Task: estimate the HISS result for an interstitial O2 molecule in amorphous In-Ga-Zn oxide (In:Ga:Zn = 2:3:1) (remark: a learned potential made the glass; not checked against measurements, and a related check on crystals missed).
Answer: standard deviation of the transition level ε(0/-2) over void-adjacent sites 0.13 eV, standard deviation of the transition level ε(0/-1) over void-adjacent sites 0.21 eV and standard deviation of the transition level ε(-1/-2) over void-adjacent sites 0.27 eV

Task: estimate the r2SCAN+rVV10 result for HNMe2 adsorbed on amorphous SiO2 with 2.1 OSiMe3 and 2.1 OH per nm² (not dissociated, surface concentration 0.69E14 cm-2) (remark: distant slab atoms move, so it may depend on the cell's size; one small patch, and a learned potential made the glass; the surface is metastable, as it has a lower form).
Answer: surface distortion energy 0.39 eV, E_def(adsorbate) 0.01 eV, interaction energy of the strained adsorbate and surface in the distortion/interaction analysis -1.30 eV and nonlocal correlation contribution to the adsorption energy (dispersion) -0.30 eV

Q: What does HSE06-D3(BJ)//r2SCAN+rVV10 give for the etch step HBr(g) → Br (on 1 Mo) + H (on 2 Mo) (HBr splitting its H-Br bond, starting over Mo and S) on monolayer MoS2, with one top S in 16 missing (1.40 nm² cell) (remark: not checked against measurements)?
A: The energy barrier from the adsorbed state is 0.63 eV, the transition-state energy vs. reactants at infinite separation is 0.22 eV, the activation energy of the reverse reaction is 0.70 eV and the highest overall barrier between any state and a later state on the energy profile is 0.63 eV.

Q: What does optB88-vdW//rev-vdW-DF2 give for the surface reaction MoI₂(a) → MoI(a) + I(a) on the Si termination of hexagonal MoSi₂(10-11) (remark: the same calculation in rev-vdW-DF2 missed its lab check; the surface itself rearranges)?
A: The activation energy from the adsorbed reactant is 0.25 eV.

Task: estimate the HSE06 on r2SCAN geometries result for an O atom (bonded to 1 In, 1 Ga and 2 Zn; 3.96 Å from the defect) at interstitial H (charge -1; as a hydroxyl; nearest metals Zn at 2.4 Å, Zn at 2.4 Å, Ga at 3.1 Å, In at 3.4 Å and Ga at 3.4 Å) in non-crystalline In–Ga–Zn oxide with [In]:[Ga]:[Zn] = 1:1:4 (remark: such values missed their lab check; a learned potential made the glass; metals trap two of the electrons, and in HSE06 such forms are almost never as stable as charge +1; the sign means little, as η is near 1).
Answer: NQCC C_Q for ¹⁷O 1.90 MHz

Q: What does r2SCAN + Boltzmann transport with a constant relaxation time give for BaNiSn3 (space group I4mm) (r2SCAN structure) (remark: this method missed its lab check on Hall coefficients for a constant mean free path)?
A: The weak-field ordinary Hall coefficient at 295 K with the magnetic field along the a axis is 3.66 ×10⁻¹⁰ m³/C, the low-field ordinary R_H (295 K, H ∥ c) is 4.59 ×10⁻¹⁰ m³/C and the ordinary Hall coefficient R_0 in the weak-field limit at 295 K, averaged over directions (negative for electron-like carriers) is 3.97 ×10⁻¹⁰ m³/C.

Task: estimate the optB88-vdW//rev-vdW-DF2 result for the dissociation step *CH₃CH₂C(O)CCHCHC → *CH₃CH₂CO + *CCHCHC on the (0001) facet of Co (remark: not checked against measurements).
Answer: ΔE_r (each adsorbed species calculated separately) 0.25 eV

Q: What does DFT (r2SCAN) give for interstitial nitrogen at the commensurate interface between tetragonal-phase WSi₂(110) and silicon-terminated 3C-SiC(111) (interfacial solute density of one atom per 0.71 nm², 4:9 surface cells in coincidence at 0.2°, SiC side strained by -1.7% and -2.5%) (remark: not checked against measurements; an idealized interface, with no sites tried inside the SiC)?
A: The E_seg,FS (interstitial site in bulk WSi₂, solute on the WSi₂ fracture surface, negative if favourable) is -4.73 eV.

Q: What does PBE0-D3(BJ) give for the gas-phase reaction SiH3Cl + H2O → SiH3(OH) + HCl?
A: The absolute value of the TS imaginary frequency is 150 cm⁻¹, the length of the O-H bond being cleaved at the first-order saddle point is 1.010 Å, the length of the Si-Cl bond being cleaved at the first-order saddle point is 2.456 Å, the d(Cl-H) of the forming bond in the transition state is 1.915 Å and the d(Si-O) of the forming bond in the transition state is 1.854 Å.

Task: estimate the optB88-vdW//r2SCAN+rVV10 result for the reaction [C5H7O2]* + Ta(NMe2)5 → NMe2* + [C5H7O2]Ta(NMe2)4* (Ta(NMe2)5 = pentakis(dimethylamido)tantalum) at a full inhibitor layer of acetylacetone (enol) (bound by Hacac → C5H7O2* + ½ H2; 2.7 per nm²), less one molecule per cell, on bare Cu(111) (1.48 nm² cell) (remark: not checked against measurements; from a constrained structure, not a true saddle).
Answer: E_TS − E(separated reactants) -0.41 eV and reaction barrier from the adsorbed state 0.79 eV

Task: estimate the r2SCAN+rVV10 result for a Ru atom (in C7H5O2Ru; bonded to 7 C, and to 2 Ru of the surface) of reacted RuCpEt(CO)2 (split into C7H5O2Ru (on Ru) and C2H5 (on Ru)) on Ru(0001), with a quarter layer of O in hcp hollows (2×2) (coverage 0.99 per nm²) (remark: other products may be lower).
Answer: shortest Ru-C bond distance 1.95 Å, longest Ru–C bond length 2.27 Å, shortest bond length Ru-Ru (to the surface) 2.68 Å, longest bond length Ru-Ru (to the surface) 2.69 Å and height above the topmost non-hydrogen atom of the adsorbate-free surface 1.2 Å

Q: What does HSE06-D3(BJ)//r2SCAN+rVV10 give for the reaction N-H* + SiH(NMe2)3 → N-Si(NMe2)3* + H2 (first ligand exchange) on NH₂/NH-terminated β-Si₃N₄(0001) (6.0 NH₂ nm⁻², 6.0 NH nm⁻²) (lateral cell area of 1.50 nm²) (remark: r2SCAN+rVV10 missed its lab check on barriers; includes a rearrangement after desorption)?
A: The overall activation energy, largest rise from any state to a later one, with desorption included is 1.95 eV.

Q: What does r2SCAN with half a core hole give for an O atom (neighbours In at 2.14 Å (which has 5 O), In at 2.15 Å (6 O), In at 2.18 Å (6 O), Ga at 2.28 Å (5 O)) in non-crystalline In–Ga–Zn oxide with [In]:[Ga]:[Zn] = 2:1:2 (defect-free, melt-quenched sample 4, broadened by 1 eV, energy scale aligned to the experimental peak of ZnO) (remark: not checked against measurements; a learned potential made the glass)?
A: The absolute height of the 1st of 4 peaks in the oxygen K-edge absorption spectrum is 1.09 Mb, the σ_abs at O K-edge peak 2 of 4 is 0.96 Mb, the maximum cross-section of the 3rd of 4 peaks in the O K-edge absorption spectrum is 0.83 Mb and the photoabsorption cross-section σ at O K-edge peak 4 of 4 is 0.38 Mb.

Task: estimate the B2GP-PLYP-D3(BJ)//ωB97X-D3(BJ) result for the gas-phase dissociative ionization e⁻ + MoClI → MoI + Cl⁺ + 2 e⁻ (remark: not checked against measurements).
Answer: thermochemical threshold at 0 K 16.74 eV

Q: What does B2GP-PLYP-D3(BJ)//ωB97X-D3(BJ) give for gaseous PF2Br (name: bromodifluorophosphine)?
A: The ionization energy without geometry relaxation is 10.88 eV.

Q: What does hybrid DFT (HSE06) give for interstitial O in amorphous In-Ga oxide (In:Ga = 2:1) (at a site where it rests at charge 0 as a peroxide ion, with O bonded to In at 2.15 Å, In at 2.15 Å, and O bonded to Ga at 1.93 Å, In at 2.30 Å, Fermi level at the conduction band minimum, against ½O2) (remark: a learned potential made the glass; not checked against measurements, and a related check on crystals missed; one site in one model)?
A: The defect formation energy, q = 0 is 1.18 eV and the defect formation energy, q = -2 is 0.16 eV.

Q: What does rev-vdW-DF2 give for CH₂CCHCCH on Ni/Si-terminated NiSi(111)?
A: The ZPE change on adsorption is 0.11 eV, the net QTAIM charge on the adsorbate is -2.56 e, the work function change upon adsorption at one adsorbate per 1.16 nm² is -0.42 eV and the harmonic ν_max of the adsorbate is 3110 cm⁻¹.

Task: estimate the r2SCAN ΔSCF result for an O atom (neighbours In at 2.04 Å (which has 6 O), In at 2.14 Å (5 O), In at 2.15 Å (7 O); 3.4 Å from the defect) at an O vacancy (charge 0; the missing O was bonded to 1 In and 2 Ga; nearest metals Ga at 1.4 Å, Ga at 1.6 Å, In at 2.6 Å, In at 3.8 Å and In at 3.9 Å) in a-InGaO (In:Ga = 1:1) (remark: not checked against measurements; a learned potential made the glass).
Answer: ΔE_B(O 1s) with respect to the pristine-film O average -0.63 eV

Task: estimate the HSE06 ΔSCF on r2SCAN geometries result for a hydroxyl's O at interstitial H (charge +1) in non-crystalline In–Ga–Zn oxide with [In]:[Ga]:[Zn] = 3:1:2 (remark: a learned potential made the glass; some sites aren't minima in HSE06; some sites include a lasting rearrangement of the glass).
Answer: 1σ of the O 1s CLS (N = 22 sites) 0.36 eV

Q: What does one-shot HSE06 on r2SCAN+rVV10 orbitals and geometries give for a free-standing (-101) slab of monoclinic (P21/c) Hf₀.₅Zr₀.₅O₂ with 8 cation layers (alternating planes of hafnium and zirconium, uptake of 1 HF per 35 Å² cell on each face) (remark: not checked against measurements)?
A: The surface formation energy (mean of both faces, relative to the crystal and free HF at 0 K) is 0.30 J m-2, the E_form from bulk monoclinic P21/c and free molecular HF at 0 K is 82.2 meV per cation and the binding energy per adsorbed HF relative to the pristine film (negative for favorable binding) is -2.435 eV.

Task: estimate the a mean-field microkinetic model on rev-vdW-DF2 (worse than guessing on published processes) result for thermal ALD of Rh on Rh(111) using (EtCp)Rh(CO)2 followed by H₂O (doses: 10 Pa for 2 s then 100 Pa for 10 s, with 5 s purges) (remark: this model missed its lab check; the model has no sink for the precursor's carbon, so any that stays limits growth; no growth of Rh, with solid C favoured; that may be false, as this functional puts deposition too far uphill).
Answer: net growth per cycle of rhodium at a deposition temperature of 100 °C 0.00 atoms/nm² and net growth per cycle of rhodium at a deposition temperature of 200 °C 0.045 atoms/nm²

Task: estimate the DFT (r2SCAN) result for V_O containing one H in amorphous In_4Ga_1Zn_1O_x (mean over sites, Fermi level at the conduction band minimum, against ½O₂ and ½H₂) (remark: a learned potential made the glass; not checked against measurements; some of its traps are shallow in r2SCAN, and may ionise in a larger cell).
Answer: defect formation energy, q = -1 5.24 eV

Q: What does r2SCAN + Boltzmann transport with a constant relaxation time give for orthorhombic MoPt (space group Pmma, No. 51) (DFT-r2SCAN optimised structure, b_0 < a_0 < c_0) (remark: this method missed its lab check on Hall coefficients for a constant mean free path; so anisotropic that a polycrystal's value can lie far from the mean)?
A: The weak-field ordinary Hall coefficient at 295 K with the magnetic field along the a axis is 3.14 ×10⁻¹⁰ m³/C, the weak-field ordinary Hall coefficient at 295 K with the magnetic field along the b axis is 5.76 ×10⁻¹⁰ m³/C, the low-field ordinary R_H (295 K, H ∥ c) is 1.38 ×10⁻¹⁰ m³/C and the ordinary Hall coefficient R_0 in the weak-field limit at 295 K, averaged over directions (negative for electron-like carriers) is 3.42 ×10⁻¹⁰ m³/C.

Q: What does LAK on r2SCAN geometries give for an In atom (bonded to 5 O; 3.96 Å from the defect) at an O vacancy (charge +2; the missing O was bonded to 1 Ga and 2 Zn; nearest metals Zn at 2.2 Å, Ga at 2.3 Å, Zn at 2.5 Å, Zn at 3.1 Å and Ga at 3.7 Å) in low-density a-InGaZnO₄ (ρ = 5.53 g/cm³) (remark: such values missed their lab check, which had only other elements; a learned potential made the glass)?
A: The ¹¹⁵In NMR quadrupolar coupling parameter C_Q is -253 MHz.

Q: What does r2SCAN+rVV10 give for a gain peak (mostly the Si-H stretch of SiH bonded to three Si) in the infrared difference spectrum (after less before, reacting groups only, field normal to the surface, 20 cm-1 line width) of the step Cl* + H* → HCl(g) (at two bonded surface atoms (Si-Cl and Ge-H)) on Si(110) surface with all other sites capped by H (A_cell = 1.3 nm²) (remark: not checked against measurements; this method's intensities are noisy on Si and Ge, and weak ones by twofold or more; the product may have lower forms)?
A: The increase in infrared intensity per cell (equivalent single line of the same height) is 28 km/mol.

Task: estimate the r2SCAN + Landauer transport result for Cl substituting for Cu at the (112)[1-10] symmetric tilt grain boundary in θ-CuAl2 (1.21 solute atoms per nm²) (remark: this method missed its lab check on pure metals' clean boundaries; may include another fault beside the boundary; a lower structure may exist; may not be converged).
Answer: increase in resistance-area product over the clean boundary 0.207 fΩ m², RA product 0.795 fΩ m², mean electron reflectivity 44.1 % and area-normalized Landauer conductance 0.5556 ×10¹⁵ S/m²

Q: What does harmonic transition-state theory on r2SCAN+rVV10//rev-vdW-DF2 give for the H-transfer step from adsorbed N₂H₄ to the Mo(111) surface, N₂H₄* → NH₂NH* + H* (remark: the same calculation in rev-vdW-DF2 missed its lab check on barriers)?
A: The log10(k_1/s⁻¹), forward step, T = 200 °C is 9.5, the log10(k_1/s⁻¹), forward step, T = 300 °C is 10.1, the log10(k_1/s⁻¹), forward step, T = 400 °C is 10.5, the log10(k_rev/s⁻¹) at 300 °C, per site at unit coverages is -2.3 and the log10 of the reactive sticking probability at 300 °C is 0.0.

Task: estimate the PBEsol + Boltzmann transport result for L12 PdCu3 (space group Pm-3m) (remark: the same calculation in r2SCAN missed its lab check).
Answer: electron-phonon resistivity ρ_e-ph at T = 295 K 2.63 μΩ cm, electron-phonon resistivity ρ_e-ph at T = 373 K 3.37 μΩ cm and electron-phonon resistivity ρ_e-ph at T = 673 K 6.04 μΩ cm

Task: estimate the r2SCAN-D4/SMD//B3LYP-D4 with 12 explicit outer waters result for the aqueous equilibrium [Cu(C2O4)(H2O)]⁻ ⇌ [Cu(C2O4)(OH)]²⁻ + H⁺ (ligand, in any protonation state: oxalate) (remark: the same calculation in ωB97M-V/SMD missed its lab check; the method's mean absolute error on like measurements is 2.6 log units).
Answer: −log K_a at 25 °C 8.2

Q: What does hybrid DFT (HSE06) give for Ru on Li's site in ferroelectric LiNbO3 (space group R3c)?
A: The PL band width W(300 K) for hole capture by the +2 state is 0.67 eV.

Task: estimate the LAK on r2SCAN geometries result for an O atom (bonded to 1 In and 2 Ga; 3.38 Å from the defect) at an O vacancy (charge +2; the missing O was bonded to 2 In, 1 Ga and 1 Zn; nearest metals Ga at 2.1 Å, In at 2.3 Å, Zn at 2.5 Å, In at 2.7 Å and Ga at 3.6 Å) in non-crystalline In–Ga–Zn oxide with [In]:[Ga]:[Zn] = 1:3:2 (remark: such values missed their lab check; a learned potential made the glass; includes a lasting rearrangement of the glass).
Answer: NQCC C_Q for ¹⁷O 4.11 MHz

Task: estimate the r2SCAN+rVV10 result for HfCl4 adsorbed on a full inhibitor layer of trimethoxy(propyl)silane (bound by Si(nPr)(OMe)3 + H* → SiC5H13O2* + CH4O; 2.5 per nm²) on a-HfO₂ with a surface OH coverage of 6.7 per nm² (slab cell with a surface area of 1.19 nm²) (remark: it binds more strongly between the inhibitors; one patch of a glass that a learned potential made).
Answer: closest approach of the molecule's Cl to any surface H atom 2.54 Å, shortest Hf–O distance between the molecule and an inhibitor (Hf in the molecule, O in the inhibitor) 2.21 Å, Hf height of the precursor above the pristine layer's top heavy atom -0.6 Å and adsorbate net charge from Bader analysis -0.05 e